First-principles data

* In3PS3 (Pmn21): HSE06 with spin-orbit coupling where it matters, averaged at 300 K, over all directions average effective mass of holes with the HSE06 hybrid functional 1.35 m₀
* trigonal Ti2SnO6 (P-31m): DD-r2SCANH with spin-orbit coupling computed band gap Eg 3.92 eV